Calculated properties

Q: What does a mean-field microkinetic model on optB88-vdW//rev-vdW-DF2 (worse than guessing on published processes) give for thermal (plasma-free) ALD of W on W(110), WBr5 + SiH4 chemistry (doses: 10 Pa for 2 s then 100 Pa for 10 s, with 5 s purges) (remark: this model missed its lab check; self-limited growth)?
A: The net W gain per ALD cycle at a substrate temperature of 300 °C is 9.5 atoms/nm² and the net W gain per ALD cycle at a substrate temperature of 400 °C is 10 atoms/nm².